Simulation summary

Q: What does DFT-r2SCAN give for AlB3As4 (R3m, rhombohedral)?
A: The calculated E_gap is 0.37 eV.

Q: What does r2SCAN+SOC give for Zr4TiNb3Ge4 (I-42m)?
A: The calculated E_gap is 0.00 eV.

Task: estimate the DFT-HSE06 result for Zr4AlC2P (P-6m2, hexagonal).
Answer: calculated E_gap 0.00 eV

Q: What does DFT-PBEsol give for BaYPt2 (Amm2)?
A: The calculated E_gap is 0.00 eV.

Task: estimate the DFT-HSE06 result for NaBiSTe (R3m, rhombohedral).
Answer: calculated E_gap 2.00 eV

Task: estimate the r2SCANh result for Li2MgGeTe4 (I-4, tetragonal).
Answer: calculated E_gap 1.95 eV

Task: estimate the HSE12 result for InGaS2 (R3m) (+1% uniaxial strain along [0001]).
Answer: calculated E_gap 2.39 eV

Q: What does ωB97X give for ordered Ba1.5Sr0.5HfSe2S2 (P1, triclinic)?
A: The calculated E_gap is 8.06 eV.

Q: What does DFT-r2SCAN give for MgAg2SnSSe3 (Cm, monoclinic)?
A: The calculated E_gap is 0.56 eV.

Task: estimate the DFT-HSE06 result for Cs2RbBr3 (P-3m1, trigonal).
Answer: calculated E_gap 5.41 eV

Q: What does DFT-HSE06 give for CsAg2RhF6 (R-3, rhombohedral) (uniaxially strained by +1.6% along [11-20], zero transverse strain)?
A: The calculated E_gap is 3.90 eV.

Q: What does optB88-vdW give for ZrTa2C (P6_3/mmc, hexagonal)?
A: The calculated E_gap is 0.00 eV.